Formula & Space group & Method & Remark & Formation energy from the elements [eV per atom] & observed \\
\hline
ZrTiSi2O8 & Pm & PBEsol & - & -2.99 & - \\
monoclinic WMoO$_{6}$ & P2$_{1}$/m, #11 & r2SCAN & doubtful: it includes the strain energy of another functional's geometry & -2.17 & - \\
trigonal Hg$_{2}$ZnCd$_{3}$SSe$_{5}$ & P3m1, #156 & RPBE & - & -0.53 & - \\
tetragonal Ba$_{2}$TiRuO$_{6}$ & P4/mmm, #123 & rVV10 & - & -2.68 & - \\
AlB2-type vanadium diboride & - & PBE & - & -0.74 & formation enthalpy = -203.8 kJ/mol (298.15 K) \\
cubic bismuth antimonide & Fm-3m, #225 & MACE-MPA-0 (machine-learned potential) & - & 0.02 & - \\
GaSbSe2Te & R3m & vdW-DF-cx & doubtful: it includes the strain energy of another functional's geometry & -0.23 & - \\
orthorhombic W$_{2}$IrPt & Pmm2, #25 & PBEsol & - & -0.31 & - \\